DFT results

formula & system & theory & remark & result \\
\hline
free-standing fluorite (Fm-3m) CeO$_{2}$(110) slab with 8 cation layers & with 4 HF taken up on each face per 42 Å² cell & r2SCAN+rVV10 & not checked against measurements & cation-plane spacing d(1–2), numbered from the outermost plane, mean of top and bottom 1.957 Å; cation-plane spacing d(2–3), numbered from the outermost plane, mean of top and bottom 1.895 Å; cation-plane spacing d(3–4), numbered from the outermost plane, mean of top and bottom 1.932 Å; cation-plane spacing d(4–5), numbered from the outermost plane, mean of top and bottom 1.909 Å \\
free-standing (010) slab of polar orthorhombic (Pca21) Hf$_{0.5}$Zr$_{0.5}$O$_{2}$ with 6 cation layers & polar axis c, Hf and Zr in alternate planes, with 1 × (O replaced by 2 F) on each face per 27 Å² cell & r2SCAN+rVV10 & not checked against measurements & cation-plane spacing d(1–2), numbered from the outermost plane, mean of top and bottom 2.329 Å; cation-plane spacing d(2–3), numbered from the outermost plane, mean of top and bottom 2.699 Å; cation-plane spacing d(3–4), numbered from the outermost plane, mean of top and bottom 2.331 Å \\
unsupported (01$\bar{1}$2) slab of corundum-type α-Al$_{2}$O$_{3}$ (space group R$\bar{3}$c) containing 8 cation layers & indexed on a 4.8 × 4.8 × 13.0 Å cell, at -2% biaxial strain, bare & r2SCAN+rVV10 & not checked against measurements & cation-plane spacing d(1–2), numbered from the outermost plane, mean of top and bottom 1.327 Å; cation-plane spacing d(2–3), numbered from the outermost plane, mean of top and bottom 2.112 Å; cation-plane spacing d(3–4), numbered from the outermost plane, mean of top and bottom 1.457 Å; cation-plane spacing d(4–5), numbered from the outermost plane, mean of top and bottom 2.059 Å \\
free-standing (100) slab of monoclinic (P21/c) ZrO$_{2}$ with 6 cation layers & with 1 × (O replaced by 2 F) on each face per 28 Å² cell & r2SCAN+rVV10 & not checked against measurements & cation-plane spacing d(1–2), numbered from the outermost plane, mean of top and bottom 2.284 Å; cation-plane spacing d(2–3), numbered from the outermost plane, mean of top and bottom 2.804 Å; cation-plane spacing d(3–4), numbered from the outermost plane, mean of top and bottom 2.258 Å \\
free-standing wurtzite (P6_3mc) AlN(0001) slab with 10 cation layers & 2×2 cell, with 3 × (F⁻ added on the positive face and H⁺ added on the negative face) per 33 Å² cell & r2SCAN+rVV10 & not checked against measurements & out-of-plane distance between metal-ion layers 1 and 2, numbered from the positively poled face 2.494 Å; out-of-plane distance between metal-ion layers 2 and 3, numbered from the positively poled face 2.496 Å; out-of-plane distance between metal-ion layers 3 and 4, numbered from the positively poled face 2.495 Å; out-of-plane distance between metal-ion layers 4 and 5, numbered from the positively poled face 2.494 Å; out-of-plane distance between metal-ion layers 5 and 6, numbered from the positively poled face 2.493 Å; out-of-plane distance between metal-ion layers 6 and 7, numbered from the positively poled face 2.493 Å \\
a free-standing (100) film of 8 cation layers cut from rutile (P42/mnm) SnO2 & bare & r2SCAN+rVV10 & not checked against measurements & cation-plane spacing d(1–2), numbered from the outermost plane, mean of top and bottom 2.404 Å; cation-plane spacing d(2–3), numbered from the outermost plane, mean of top and bottom 2.377 Å; cation-plane spacing d(3–4), numbered from the outermost plane, mean of top and bottom 2.378 Å; cation-plane spacing d(4–5), numbered from the outermost plane, mean of top and bottom 2.378 Å \\
free-standing (001) slab of polar orthorhombic (Pca21) HfO$_{2}$ with 12 cation layers & polar axis c, 1×2 cell, with 1 × (O²⁻ added on the positive face and O²⁻ taken off on the negative face) per 52 Å² cell & r2SCAN+rVV10 & not checked against measurements & out-of-plane distance between metal-ion layers 1 and 2, numbered from the positively poled face 2.551 Å; out-of-plane distance between metal-ion layers 2 and 3, numbered from the positively poled face 2.485 Å; out-of-plane distance between metal-ion layers 3 and 4, numbered from the positively poled face 2.493 Å; out-of-plane distance between metal-ion layers 4 and 5, numbered from the positively poled face 2.516 Å; out-of-plane distance between metal-ion layers 5 and 6, numbered from the positively poled face 2.516 Å; out-of-plane distance between metal-ion layers 6 and 7, numbered from the positively poled face 2.518 Å \\
free-standing (100) film of 5 cation layers cut from body-centred tetragonal (P42/mnm) ZnO & indexed on a 5.5 × 5.5 × 3.3 Å cell, bare & r2SCAN+rVV10 & not checked against measurements & cation-plane spacing d(1–2), numbered from the outermost plane, mean of top and bottom 2.622 Å; cation-plane spacing d(2–3), numbered from the outermost plane, mean of top and bottom 2.716 Å \\